Calculated properties

Q: What does MACE-MPA-0 (machine-learned potential) give for barium orthostannate (Pbam)?
A: The modulus of rigidity (Hill average) is 35.65 GPa, the isotropic Young's modulus in the Voigt–Reuss–Hill (VRH) scheme is 92.95 GPa, the highest Γ-point phonon frequency of the simulation cell is 528.9 cm⁻¹, the Hill-averaged Poisson ratio is 0.304, the longitudinal wave velocity of the polycrystalline aggregate is 4.541 km s⁻¹ and the polycrystalline shear wave velocity is 2.411 km s⁻¹.

Q: What does SevenNet-0 (machine-learned potential) give for MnCoPdNi (Pmm2)?
A: The modulus of rigidity (Hill average) is 42.35 GPa, the isotropic Young's modulus in the Voigt–Reuss–Hill (VRH) scheme is 111.1 GPa, the Hill-averaged Poisson ratio is 0.311, the longitudinal wave velocity of the polycrystalline aggregate is 4.103 km s⁻¹, the polycrystalline shear wave velocity is 2.147 km s⁻¹ and the Debye temperature derived from elastic moduli is 307.2 K.

Q: What does MACE-MPA-0 (machine-learned potential) give for Ca2HfZrS6 (Pmc21)?
A: The modulus of rigidity (Hill average) is 25.79 GPa, the isotropic Young's modulus in the Voigt–Reuss–Hill (VRH) scheme is 66.57 GPa, the highest Γ-point phonon frequency of the simulation cell is 344.0 cm⁻¹, the ΔE_mix vs. Pnma CaZrS3 and Pnma CaHfS3 is 0.345 meV/atom, the Hill-averaged Poisson ratio is 0.290 and the longitudinal wave velocity of the polycrystalline aggregate is 4.609 km s⁻¹.

Q: What does SevenNet-l3i5 (machine-learned potential) give for TiVWNbO8 (Pmmm) (remark: doubtful: it relaxed to a cell whose proportions differ from the given one's by over 8%)?
A: The modulus of rigidity (Hill average) is 62.57 GPa, the isotropic Young's modulus in the Voigt–Reuss–Hill (VRH) scheme is 170.6 GPa, the highest Γ-point phonon frequency of the simulation cell is 691.8 cm⁻¹, the ΔE_mix vs. Pmmm TiW2NbO8 and Pmmm TiV2NbO8 is -46.61 meV/atom, the Hill-averaged Poisson ratio is 0.363 and the longitudinal wave velocity of the polycrystalline aggregate is 6.958 km s⁻¹.

Q: What does PET-OMat-S (machine-learned potential) give for Ta3NbC4 (Pm-3m)?
A: The modulus of rigidity (Hill average) is 173.8 GPa, the isotropic Young's modulus in the Voigt–Reuss–Hill (VRH) scheme is 439.5 GPa, the highest Γ-point phonon frequency of the simulation cell is 586.1 cm⁻¹ and the ΔE_mix vs. Fm-3m TaC and Fm-3m NbC is -1.993 meV/atom.

Q: What does DFT (LDA) give for cesium hexaiodostannate double perovskite (remark: doubtful)?
A: The modulus of rigidity (Hill average) is 7.74 GPa, the isotropic Young's modulus in the Voigt–Reuss–Hill (VRH) scheme is 20.98 GPa, the elastic constant C11 is 28.06 GPa, the elastic constant C12 is 22.25 GPa, the elastic constant C44 is 14.55 GPa and the Hill-averaged Poisson ratio is 0.355.

Q: What does MACE-MPA-0 (machine-learned potential) give for Sr3CaMg8 (P3m1)?
A: The modulus of rigidity (Hill average) is 16.24 GPa, the isotropic Young's modulus in the Voigt–Reuss–Hill (VRH) scheme is 40.24 GPa, the highest Γ-point phonon frequency of the simulation cell is 230.8 cm⁻¹, the ΔE_mix vs. P63/mmc CaMg2 and P63/mmc SrMg2 is 1.498 meV/atom, the Hill-averaged Poisson ratio is 0.238 and the longitudinal wave velocity of the polycrystalline aggregate is 4.590 km s⁻¹.

Task: estimate the DFT-PBE result for MgCdZnO3 (P-3m1).
Answer: modulus of rigidity (Hill average) 58.74 GPa, isotropic Young's modulus in the Voigt–Reuss–Hill (VRH) scheme 155.3 GPa, elastic constant C11 224.4 GPa and elastic constant C12 108.0 GPa